When a β-silicon nitride(0001) slab (7.3 Å thick film) is calculated with PBE, the IP is 5.8 eV. When a HfTaNbC₃(010) slab in Imm2 (9.0 Å thick film) is calculated with PET-MAD-S 1.6 (machine-learned potential), the γ_surf is 1.6 J/m2.